{"compound": "Ta₂Mo₂CN₃", "space_group": "P3m1, #156", "system": "+1% [0001] uniaxial strain", "method": "r2SCAN", "volume per atom [Å³ per atom]": 10.6}
{"compound": "CaPb₂Se₃", "space_group": "I4/mmm, #139", "method": "TASK", "computed minimum direct band gap [eV]": 1.922}
{"compound": "Sc₃Pd₂Hg", "space_group": "P4/mmm, #123", "method": "PET-OMat-S (machine-learned potential)", "frequency of the lowest Γ-point optical mode (negative values denote imaginary frequencies) [cm⁻¹]": 55.62}
{"compound": "Mg₂Cd₅S₅Se₂", "space_group": "Cm, #8", "method": "PET-OMat-S (machine-learned potential)", "frequency of the lowest Γ-point optical mode (negative values denote imaginary frequencies) [cm⁻¹]": 37.69}
{"compound": "Cs2InBiI6", "space_group": "Fm-3m", "system": "-3% biaxial strain in the (111) plane", "method": "PBEsol", "computed minimum direct band gap [eV]": 0.208}
{"compound": "MgPd5Al2", "space_group": "I4/mmm", "method": "r2SCAN", "volume per atom [Å³ per atom]": 14.7}
{"compound": "Sn₂GeTeSe₃", "space_group": "P1, #1", "system": "P1-type order, 46% pairs of dissimilar atoms", "method": "r²SCAN+SOC", "remark": "doubtful: it includes the strain energy of another functional's geometry", "energy per atom referenced to the Cm atomic arrangement [meV atom⁻¹]": -10.17}
{"compound": "CuSnZn2O4", "space_group": "P2/m", "method": "r2SCAN", "near-Fermi-level density of states (DOS, window half-width ≈ 0.2 eV) [states/eV per atom]": 0.152}
{"compound": "LuIn₂BiTe₄", "space_group": "P2/m, #10", "method": "PET-OMat-S (machine-learned potential)", "formation energy from the elements [eV/atom]": -0.59}
{"compound": "Ge₂Sn₃C₃", "space_group": "Pm, #6", "system": "+1.5% strain along the [100] axis, no transverse cell relaxation", "method": "PBEsol", "near-Fermi-level density of states (DOS, window half-width ≈ 0.2 eV) [states/eV per atom]": 0.090, "energy relative to the unstrained structure [meV atom⁻¹]": 1.738, "uniaxial stress σ (positive in tension) [GPa]": 2.292}
{"compound": "Co₂Pd₂SbAs", "space_group": "P4mm, #99", "method": "HSE06", "computed Eg [eV]": 0.00}
{"compound": "In₂AlP₃", "space_group": "Imm2, #44", "method": "r2SCAN", "mass per unit volume [g/cm^3]": 4.066, "mean nearest-neighbour (NN) spacing [Å]": 2.428, "a [Å]": 4.066, "lattice parameter b [Å]": 12.20, "lattice parameter c [Å]": 5.757, "P-site bond length averaged over the 4 nearest neighbours [Å]": 2.493}
{"compound": "Ru2In3Pb", "space_group": "Fmmm", "method": "PBEsol", "near-Fermi-level density of states (DOS, window half-width ≈ 0.4 eV) [states/eV per atom]": 0.582}
{"compound": "Lu₃IrCo₂", "space_group": "P3̄m1, #164", "method": "r2SCAN", "near-Fermi-level density of states (DOS, window half-width ≈ 0.4 eV) [states/eV per atom]": 0.428, "spin polarization near the Fermi level [%]": -3.61, "largest local magnetic moment (spin contribution) [μB]": 1.271}
{"compound": "BaCa3S4", "space_group": "Cmmm", "method": "PBEsol", "formation energy from the elements [eV/atom]": -2.14}
{"compound": "C₈H₁₈N₂S₄", "space_group": "C2/m, #12", "method": "r²SCAN+D3(BJ)-ATM", "effective mass of electrons [m_e]": 1.55}
{"compound": "V₂Pd₂GeSi", "space_group": "Pmc2₁, #26", "system": "fixed Ta₂Pd₂GeSi cell", "method": "r2SCAN", "near-Fermi-level density of states (DOS, window half-width ≈ 0.4 eV) [states/eV per atom]": 0.741, "spin polarization near the Fermi level [%]": 21.77, "G_Hill [GPa]": 54.31, "isotropic Young's modulus in the Voigt–Reuss–Hill (VRH) scheme [GPa]": 138.2, "largest local magnetic moment (spin contribution) [μB]": 1.750, "Poisson's ratio (Hill)": 0.272}
{"compound": "layered LiTiS2", "space_group": "P-3m1", "method": "LAK", "remark": "doubtful: it includes the strain energy of another functional's geometry", "formation energy from the elements [eV/atom]": -1.58}
{"compound": "Fe₃GaTl₂", "space_group": "P4/mmm, #123", "method": "LDA", "remark": "doubtful", "near-Fermi-level density of states (DOS, window half-width ≈ 0.2 eV) [states/eV per atom]": 1.023, "spin polarization near the Fermi level [%]": -61.88}
{"compound": "Nb2WAl", "space_group": "P4/mmm", "method": "SCAN", "near-Fermi-level density of states (DOS, window half-width ≈ 0.2 eV) [states/eV per atom]": 0.682, "Fermi-surface average of vF [10⁵ m/s]": 3.376}
{"compound": "CrPd₄Au₃", "space_group": "I4/mmm, #139", "system": "ferromagnetic (101) sheets with alternating magnetization", "method": "PBEsol", "mass per unit volume [g/cm^3]": 14.52, "mean nearest-neighbour (NN) spacing [Å]": 2.742}
{"compound": "Rh₃NiAl₄", "space_group": "P4/mmm, #123", "method": "r2SCAN", "volume per atom [Å³ per atom]": 12.9}
{"compound": "Ti3CrCN", "space_group": "Amm2", "system": "spins 120° spiral", "method": "r2SCAN", "near-Fermi-level density of states (DOS, window half-width ≈ 0.4 eV) [states/eV per atom]": 0.480, "largest local magnetic moment (spin contribution) [μB]": 1.193}
{"compound": "rock-salt YS", "space_group": "Fm-3m", "method": "r2SCAN", "formation energy from the elements [eV/atom]": -2.29}
{"compound": "K₂TiWN₄", "space_group": "I4̄, #82", "method": "PBEsol0+SOC", "frequency of the lowest Γ-point optical mode (negative values denote imaginary frequencies) [cm⁻¹]": 79.15}
{"compound": "NbWRuCu₅", "space_group": "Pmm2, #25", "system": "fixed NbWRuCo₅ cell", "method": "SG4", "computed Eg [eV]": 0.00}
{"compound": "Sn₂PtS₆", "space_group": "C2/m, #12", "system": "under an applied pressure of 6 GPa", "method": "rVV10", "directional harmonic mean hole mass ⟨1/mh*⟩⁻¹ [m_e]": 0.445}
{"compound": "orthorhombic sodium tantalate", "space_group": "Pnma, #62", "method": "HSE06@PBE", "computed Eg [eV]": 4.51, "experimental value": "band gap = 4.0 eV (perovskite, powder, solid-state synthesis at 850 °C)"}
{"compound": "InS", "space_group": "Pnnm", "system": "+3% uniaxial strain along [100], other dimensions held", "method": "HSE06", "mean nearest-neighbour (NN) spacing [Å]": 2.521, "minimum distance from In to its nearest neighbors [Å]": 2.521, "longest In bond length in the first coordination shell [Å]": 2.813}
{"compound": "PbSi₅", "space_group": "Fmm2, #42", "system": "-2% [100] uniaxial strain", "method": "r2SCAN", "volume per atom [Å³ per atom]": 23.9}
{"compound": "Sn₂TiSe₅S", "space_group": "Cm, #8", "method": "MS-PBEl", "remark": "doubtful: the gap is so narrow that the bands may be crossed or inverted", "computed minimum direct band gap [eV]": 0.680}
{"compound": "TiCo₂Ni", "space_group": "I4̄m2, #119", "method": "PBEsol", "near-Fermi-level density of states (DOS, window half-width ≈ 0.2 eV) [states/eV per atom]": 0.910, "Fermi-surface average of vF [10⁵ m/s]": 2.389, "spin polarization near the Fermi level [%]": -52.33, "largest local magnetic moment (spin contribution) [μB]": 1.148, "magnetocrystalline anisotropy per atom (positive favours an easy axis over an easy plane) [meV atom⁻¹]": -0.024, "MAE per unit volume (positive for easy-axis anisotropy) [MJ/m³]": -0.347}